Simulation summary

Calculations on N on O's site next to Nb on Sn's site in rutile SnO2 [P42/mnm] (in its lowest form at each charge) with r2SCAN (remark: the pair may not be bound; the supercell may bias an open shell's anisotropy; not checked against measurements) yield a strain derivative of the defect formation energy, dE_f/dε, for biaxial tension in the (001) plane, q = +1, EF at the VBM of -44 meV/% and a strain derivative of the defect formation energy under uniaxial tension along [100], charge state +1, Fermi level at the VBM of -9 meV/%.
With r2SCAN, we obtain for a F-for-O substitution next to a Sr-for-Hf substitution in ordered Hf₀.₅Zr₀.₅O₂ [Pc] (ordered phase of the alloy, minimum-energy defect configuration at each q) (remark: unreliable, as a carrier is only weakly bound; not checked against measurements) a strain derivative of the defect formation energy, dE_f/dε, for biaxial tension in the (001) plane, q = -3, EF at the VBM of -152 meV/% and a strain derivative of the defect formation energy under uniaxial tension along [100], charge state -3, Fermi level at the VBM of -1 meV/%.
With HSE06, we obtain for F on O's site next to Ti on Zr's site in monoclinic ZrO2 [P21/c] (in its lowest form at each charge) (remark: the supercell may bias an open shell's anisotropy; not checked against measurements) a rate of change of formation energy with (001) in-plane biaxial tensile strain at charge 0 of 36 meV/% and a slope of defect formation energy vs. axial tensile strain, uniaxial stress in the [100] direction, q = 0 of 8 meV/%.
With DD-r²SCAN, we obtain for an Al-for-Mg substitution next to a Li-for-Mg substitution in rock-salt MgO (most stable geometry for each charge state) (remark: the supercell may bias an open shell's anisotropy; not checked against measurements) a lowest (most negative or least positive) strain derivative of the formation energy among defect orientations, (001) biaxial tension, charge state +1, Fermi level at the valence band maximum of 39 meV/%, a maximum dE_f/dε over defect orientations for biaxial tensile strain in the (001) plane, q = +1, EF at the VBM of 63 meV/%, a minimum ∂E_form/∂ε over orientations, uniaxial tension along [110] with lateral relaxation, charge state +1, Fermi level at Ev of 17 meV/% and a formation energy change per unit tensile strain under [110] uniaxial stress, highest value over orientations, q = +1, EF at the valence band maximum of 33 meV/%.
Calculations on a N-for-O substitution next to the H interstitial in cubic O₃Sc₂ (most stable geometry for each charge state) with DD-r²SCAN (remark: the pair may not be bound; the supercell may bias an open shell's anisotropy; not checked against measurements) yield a lowest (most negative or least positive) strain derivative of the formation energy among defect orientations, (001) biaxial tension, charge state +3, Fermi level at the valence band maximum of -212 meV/%, a maximum dE_f/dε over defect orientations for biaxial tensile strain in the (001) plane, q = +3, EF at the VBM of -19 meV/%, a minimum ∂E_form/∂ε over orientations, uniaxial tension along [110] with lateral relaxation, charge state +3, Fermi level at Ev of -103 meV/% and a formation energy change per unit tensile strain under [110] uniaxial stress, highest value over orientations, q = +3, EF at the valence band maximum of 22 meV/%.
Calculations on a Mg-for-Al substitution next to a Zn-for-Al substitution in corundum (Al₂O₃) (most stable geometry for each charge state) with r2SCAN (remark: the supercell may bias an open shell's anisotropy; not checked against measurements) yield a strain derivative of the defect formation energy, dE_f/dε, for biaxial tension in the (001) plane, q = +1, EF at the VBM of -143 meV/%, a minimum ∂E_form/∂ε over orientations, uniaxial tension along [100] with lateral relaxation, charge state +1, Fermi level at Ev of -61 meV/% and a formation energy change per unit tensile strain under [100] uniaxial stress, highest value over orientations, q = +1, EF at the valence band maximum of -33 meV/%.
Calculations on Ga on In's site next to Ga on In's site in bixbyite In2O3 [Ia-3] (in its lowest form at each charge) with HSE06 (remark: the supercell may bias an open shell's anisotropy; not checked against measurements) yield a lowest (most negative or least positive) strain derivative of the formation energy among defect orientations, (001) biaxial tension, charge state +1, Fermi level at the valence band maximum of 128 meV/%, a maximum dE_f/dε over defect orientations for biaxial tensile strain in the (001) plane, q = +1, EF at the VBM of 183 meV/%, a minimum ∂E_form/∂ε over orientations, uniaxial tension along [110] with lateral relaxation, charge state +1, Fermi level at Ev of 38 meV/% and a formation energy change per unit tensile strain under [110] uniaxial stress, highest value over orientations, q = +1, EF at the valence band maximum of 76 meV/%.
Calculations on a Ca-for-Hf substitution next to a N-for-O substitution in monoclinic HfO₂ (most stable geometry for each charge state) with r2SCAN (remark: the supercell may bias an open shell's anisotropy; not checked against measurements) yield a rate of change of formation energy with (001) in-plane biaxial tensile strain at charge 0 of -164 meV/% and a slope of defect formation energy vs. axial tensile strain, uniaxial stress in the [100] direction, q = 0 of -59 meV/%.